Task: estimate the ωB97X-D3(BJ) result for gaseous RuH2⁺ (quartet, rearranged, cation of: ruthenium dihydride).
Answer: harm. freq. (mode 1/3, ascending) 806 cm-1, harm. freq. (mode 2/3, ascending) 1457 cm-1 and harm. freq. (mode 3/3, ascending) 3390 cm-1

Q: What does r²SCAN+rVV10 give for the reaction Si-N + CH3OH → Si-OCH3 + H-N of one molecule with one Si-N bond in amorphous hydrogenated silicon nitride (SiN:H) with 20 atomic percent hydrogen (simulation cell Si₄₄N₆₂H₂₆) (attack at the Si of one SiN4 unit, on a typical 1.76 Å bond whose leaving N is linked to 1 H and 2 Si at 103° and 121° to it) (remark: this method missed its lab check on reaction energies; the glass is a bond-switching model; the attacked bond doesn't fully break)?
A: The energy of reaction from the separated gas molecule and glass, negative when energetically favored is 1.83 eV.

Task: estimate the r²SCAN+rVV10 result for the reaction HF(g) → HF(surface, split or whole) on hydroxylated rutile SnO2(110), with 4.7 terminal OH and 4.7 bridging OH per nm², after adsorbing 1.6 HF per nm² (1.29 nm² surface cell) (remark: not checked against measurements; sensitive to the slab's thickness).
Answer: mean reaction energy between zero coverage and this coverage -1.01 eV and coverage-averaged reaction energy, 0.8 nm⁻² → this coverage -1.07 eV

Q: What does RPBE//rev-vdW-DF2 give for orthorhombic RhSi(111) surface [Pnma, No. 62] (outer planes as cut: Rh/Rh/Si/Rh at depths of 0.0/0.2/1.1/1.2 Å, axes: 5.6 × 3.1 × 6.4 Å) (remark: not checked against measurements)?
A: The vacuum work function is 4.28 eV.

Q: What does r2SCAN give for Cl substituting for Sc at the coincidence interface of Al3Sc(111) with Ta-terminated WC-type TaN(0001) (one solute atom per 0.87 nm², matched at 1:4 surface cells, rotated by 0°, TaN strained by -1.6% and -1.6%) (remark: this method missed its lab check; an idealized interface, with no sites tried inside the TaN; the host has moments that may be an artifact; the conductor would break within itself first)?
A: The Rice-Wang change in work of separation per solute atom, solute on the TaN fracture surface (negative if embrittling) is -3.10 eV and the change in ideal work of separation per unit area on solute segregation, solute remaining on the TaN surface is -0.57 J m⁻².

Q: What does r²SCAN+rVV10 give for polar orthorhombic (Pca21) HfO2 with Sc on 3.12% of the cation sites and Ta on 3.12% of the cation sites (stress-free, one quasi-random Hf30ScTaO64 cell, uniform polarization reversal with the polar and spacer layers swapping roles) (remark: this method missed its lab check; real films switch at far lower fields)?
A: The intrinsic switching field from the maximum slope of the energy path, forward is 16.3 MV/cm and the intrinsic coercive field from the maximum slope of the switching path, backward is 16.2 MV/cm.

Q: What does HSE06 (relaxed in HSE06) give for an interstitial O₂ molecule in 3:2:1 amorphous In-Ga-Zn oxide (ratio In:Ga:Zn) (E_F = E_C, O₂ gas reference) (remark: a learned potential made the glass; not checked against measurements, and a related check on crystals missed; without dispersion)?
A: The standard deviation of the defect formation energy over void-adjacent sites (q = 0) is 0.39 eV, the standard deviation of the defect formation energy over void-adjacent sites (q = -1) is 0.27 eV and the standard deviation of the defect formation energy over void-adjacent sites (q = -2) is 0.29 eV.

Task: estimate the r²SCAN+rVV10 result for adsorption of AsH₃ on Ta-terminated θ-TaN(0001) (bare) (coverage 1.12 per nm², reacted: split into AsH (on Ta) and 2 × H (on Ta), 2 As-H bonds opened) (remark: the surface is metastable, as it has a lower form).
Answer: shortest bond length between an As atom of the adsorbate and an Ta atom of the surface 2.60 Å and shortest bond length between an H atom of the adsorbate and an Ta atom of the surface 1.93 Å

Task: estimate the scalar-relativistic r²SCAN result for a single gas-phase pair of neutral Be and Ir atoms (energetically lowest electronic state obtained).
Answer: HOMO energy at 0.45 Å -3.48 eV, HOMO energy at 0.5 Å -3.56 eV, HOMO energy at 0.6 Å -3.73 eV, HOMO energy at 0.7 Å -3.93 eV, HOMO energy at 0.8 Å -4.12 eV and HOMO energy at 0.9 Å -4.32 eV

Task: estimate the transition-state theory on HSE06-D3(BJ)//r²SCAN+rVV10 result for the reaction Ga (second layer) + Si (top layer) → Ga (top layer) + Si (second layer) (direct exchange between the top two layers; the two bonded atoms swap places directly, with no adatom or vacancy to help) on clean Si(001)-2×1, strained by +1.5% in its plane (2.44 nm² cell) (remark: not checked against measurements; a bare dimer is flat rather than buckled in some state; its electronic state is in doubt; on this stretched face a flat dimer may be lower).
Answer: log10 k (k in s⁻¹) at 400 °C 1.3, log10 k (k in s⁻¹) at 600 °C 4.1, log10 k (k in s⁻¹) at 800 °C 5.9 and log10 k (k in s⁻¹) at 1000 °C 7.1

Q: What does PBEsol give for Rh on Al's site in NiAl [Pm-3m] (remark: not checked against measurements)?
A: The defect formation energy relative to the lowest-energy Rh site at the Ni-rich limit where a native defect becomes spontaneous is 0.57 eV, the defect formation energy relative to the lowest-energy Rh site at the Al-rich limit where a native defect becomes spontaneous is 2.56 eV and the formation energy relative to the most stable Rh site, at the midpoint of the chemical potential range is 1.56 eV.

Task: estimate the r2SCAN result for a Zn atom (bonded to 4 O; 3.30 Å from the defect) at an O vacancy holding one H (charge -1; as H on metal; the missing O was bonded to 2 Ga and 1 Zn; nearest metals Ga at 1.7 Å, Ga at 1.8 Å, Zn at 3.1 Å, Zn at 3.3 Å and In at 3.4 Å) in low-density a-InGaZnO₄ (ρ = 5.24 g/cm³) (remark: not checked against measurements; a learned potential made the glass; metals trap two of the electrons, and in HSE06 such forms are almost never as stable as charge +1; without the cell's charged background, about 0.2 eV higher per unit of positive charge; with the core hole its sign may differ).
Answer: initial-state contribution to the Zn 1s binding energy shift from the average over Zn atoms in the defect-free film -0.12 eV and Zn 1s binding energy shift in the initial-state approximation, relative to the same atom without the defect -0.04 eV

Q: What does DLPNO-CCSD(T)/CBS//B3LYP-D4 plus ωB97M-V/SMD solvation with no outer waters give for the formation of [TiF₆]²⁻ from [TiF₅(OH)]²⁻ and HF in aqueous solution with release of H₂O (remark: not checked against measurements, and ωB97M-V/SMD's mean absolute error on binding constants is 8.1 log units)?
A: The log_10 K (25 °C) is 10.6.

Task: estimate the ωB97M-V//r²SCAN+rVV10 result for the reaction Ge2H6(g) + Cl* → GeH3* + GeH3Cl(g) (exchange with a surface group; the two bonds swap partners) at a surface Si atom on Cl-terminated Si(001)-(2×1) (2.36 nm² surface cell) (remark: not checked against measurements; other bonds change too; the product isn't quite the equation's).
Answer: energy change on going from the separated reactants to the separated products 1.43 eV and ΔE_rxn from the separated reactants to the adsorbed products, prior to desorption 1.39 eV

Task: estimate the r2SCAN result for Ni at the Σ3 (112)[1-10] symmetric tilt grain boundary in fcc Cu (one solute atom per 0.63 nm²) (remark: only its sign was checked against measurements).
Answer: Rice-Wang ΔW_sep per solute, most favorable free-surface site on either side of the fracture (< 0 embrittling) 0.01 eV and Δ(2γ_int), solute at its most stable site on either fracture surface 0.00 J m⁻²

Q: What does PBEsol on rescaled r²SCAN geometries (VASP) give for interstitial Na at the coherent twin boundary on (111) in GaAs [F-43m] (a rotation twin, charge +1, relative to its lowest site in the bulk on the polar fault's lower-energy side) (remark: not checked against measurements; uncertain by about 0.005 eV from the potential step across the fault)?
A: The relative defect energy ΔE at a site with 3 arsenic and 3 gallium neighbours, 0.1 Å from the fault mid-plane on the anion-face side is -0.418 eV.